We ran r²SCAN on Sr_In in thortveitite-type In2Ge2O7 [C2/m, #12] (site fraction 1/6) and found that its net magnetic moment of the simulation cell (spin only) is 1 Bohr magnetons and its maximum spin magnetic moment on a single atom is 0.200 Bohr magnetons.

When Cd substituting for Al in YAlGeO5 [Pbam] (1 in 4) is calculated with GGA-PBEsol (remark: doubtful), the net magnetic moment of the simulation cell (spin only) is 0.500 Bohr magnetons and the maximum spin magnetic moment on a single atom is 0.086 Bohr magnetons.

When Ga_Pb in TiPdPb [F-43m, #216] (site fraction 1/8) is calculated with r²SCAN (remark: doubtful), the net magnetic moment of the simulation cell (spin only) is 0.407 Bohr magnetons and the maximum spin magnetic moment on a single atom is 0.094 Bohr magnetons.

When Mg_Ag (5-fold site) in Ag2Cr2O7 [P-1, #2] (site fraction 1/8) is calculated with GGA-PBEsol, the net magnetic moment of the simulation cell (spin only) is 1 Bohr magnetons and the maximum spin magnetic moment on a single atom is 0.222 Bohr magnetons.

We ran r2SCAN+rVV10 on a neutral Ca vacancy (site 5 of 5) in Ca5MnP4 [Cm] (30-atom cell) (remark: not the ground state) and found that its net magnetic moment of the simulation cell (spin only) is 13 Bohr magnetons and its maximum spin magnetic moment on a single atom is 4.162 Bohr magnetons.

When Pb_Li (site 2 of 3) in Li3NbO4 [P2/c, #13] (site fraction 1/12) is calculated with r²SCAN, the net magnetic moment of the simulation cell (spin only) is 1 Bohr magnetons and the maximum spin magnetic moment on a single atom is 0.491 Bohr magnetons.

We ran rSCAN on a neutral Bi vacancy (site 2 of 3) in Bi3SbSeTe5 [Cm] (30-atom cell) (remark: doubtful: the moment doesn't fit the electron count, so bands are partly filled on this k-mesh) and found that its net magnetic moment of the simulation cell (spin only) is 1.236 Bohr magnetons and its maximum spin magnetic moment on a single atom is 0.146 Bohr magnetons.

We ran r²SCAN on Bi_Te (site 4 of 4) in Cd5HgS2Te4 [P3m1, #156] (site fraction 1/12) (remark: doubtful: the moment doesn't fit the electron count, so bands are partly filled on this k-mesh) and found that its net magnetic moment of the simulation cell (spin only) is 0.556 Bohr magnetons and its maximum spin magnetic moment on a single atom is 0.130 Bohr magnetons.